Computed values

glassy Si2N2O, one He atom, at one cell's bottleneck, in a ring of 5 Si, 3 N and 2 O atoms, centred 1.58 Å from the nearest atom of the undisturbed glass, closest contact He to O 1.99 Å by rev-vdW-DF2 on r2SCAN+rVV10 geometries (remark: not checked against measurements; a learned potential made the glass) => ETS − E_gas for permeation (TS: highest point of the easiest path through the glass, gas: free-gas reference state) 1.60 eV, percolation barrier for diffusion through the glass, measured from the deepest site 1.59 eV
clean tungsten (110) surface, butyltrihydroxysilane adsorbed, 1.13 nm² cell by optB88-vdW//r2SCAN+rVV10 (remark: not checked against measurements; the adsorbed molecule has a nearly broken bond) => adsorption energy for molecular (undissociated) adsorption, negative if favorable -1.80 eV
amorphous 4:1:1 indium-gallium-zinc oxide, O atom (bonded to 4 In; 2.69 Å from the defect) at an O vacancy (charge +2; the missing O was bonded to 4 In; nearest metals In at 2.3 Å, In at 2.3 Å, In at 2.5 Å, In at 2.6 Å and Ga at 3.7 Å) by LAK on r2SCAN geometries (remark: such values missed their lab check; a learned potential made the glass) => ¹⁷O quadrupole coupling constant (C_Q) 3.85 MHz
AlB2-type NbB2 [P6/mmm] by RPBE (remark: not checked against measurements) => G/A (ballistic) across (0001) 1.24 ×10¹⁵ S/m², G/A (ballistic) across (10-10) 1.22 ×10¹⁵ S/m², G/A (ballistic) across (11-20) 1.23 ×10¹⁵ S/m², G/A (ballistic) across (10-11) 1.22 ×10¹⁵ S/m², ballistic conductance per area, mean over all planes 1.22 ×10¹⁵ S/m²
hexagonal La2O3 [P-3m1], nickel substitutional on lanthanum (NiLa), in its lowest form at each charge by DD-r2SCAN (remark: the supercell may bias an open shell's anisotropy; not checked against measurements) => strain derivative of the defect formation energy, dE_f/dε, for biaxial tension in the (001) plane, q = -1, EF at the VBM 113 meV/%, strain derivative of the defect formation energy for uniaxial stress along [100] (tensile strain positive), charge state -1, EF at the VBM, minimum over defect orientations 10 meV/%, upper limit over orientations of the formation energy vs. tensile strain slope, uniaxial stress along [100], charge -1, Fermi energy at the valence band edge 36 meV/%
vapor-phase conversion of MoI4 and SiH2Cl2 into MoClI3 and SiH2ClI by exchange of ligands by PW6B95-D3(BJ)//ωB97X-D3(BJ) (remark: not checked against measurements) => molar reaction enthalpy ΔrH at T = 298 K 27.5 kJ/mol
the reaction Cu(dmap)2* → Cu(dmap)* + dmap* on Al-terminated θ-CuAl2(001) precovered with 5.5 CH3 per nm², 1.83 nm² cell, dmap: 1-dimethylamino-2-propoxide by harmonic transition-state theory on optB88-vdW//rev-vdW-DF2 (remark: the same calculation in rev-vdW-DF2 missed its lab check on clean surfaces' barriers; the surface itself rearranges; the layer rearranges into a higher form than its reference, and a lower one may exist; may be too fast, as any rise to the separated fragments isn't counted) => log10(kf/s⁻¹) at 200 °C 10.7, log10(kf/s⁻¹) at 300 °C 11.0, log10(kf/s⁻¹) at 400 °C 11.2, log10(reaction probability per collision from the gas) at 300 °C, site blocking by the layer ignored 0.0
amorphous Ga-Zn-O with Ga:Zn = 1:5, Zn atom (bonded to 4 O; 3.73 Å from the defect) at an O vacancy holding one H (charge +1; as H on metal; the missing O was bonded to 4 Zn; nearest metals Zn at 1.7 Å, Zn at 2.1 Å, Zn at 2.8 Å, Zn at 3.2 Å and Zn at 3.6 Å) by LAK on r2SCAN geometries (remark: such values missed their lab check; a learned potential made the glass; includes a lasting rearrangement of the glass) => C_Q(⁶⁷Zn) 21.7 MHz
Sn_i in a-SiN:H ([H] = 20 at.%), charge +4, mean over cells' lowest sites by r2SCAN (remark: this method missed its lab check; the glass is a bond-switching model; the guest binds to a flaw of the glass in some cells) => separation of the tin atom from its closest neighbor 2.14 Å
monoclinic HfO2, defect pair of a silicon substitutional on hafnium and a nitrogen interstitial (Si_Hf–N_i), charge -1, at a 4-fold site of O, C1 symmetry by RPBE at r2SCAN's lattice => interatomic distance d_Si–O from the defect Si, averaged over 3 adjacent O atoms 1.679 Å, nitrogen–oxygen bond distance in the defect center 1.452 Å
single Ta atom on freestanding pristine monolayer SnS2 in the 1T phase by HSE06+rVV10 on r2SCAN+rVV10 geometries (remark: not checked against measurements; may not be converged; a trap on the path costs more to leave) => penetration barrier through the sheet from the landing site 1.92 eV
gas-phase dissociative ionization e⁻ + Si(nBu)Cl2 → SiCl2 + nBu⁺ (rearranged) + 2 e⁻ by r2SCAN-D4//ωB97X-D3(BJ) (remark: not checked against measurements) => thermochemical threshold at 0 K 9.10 eV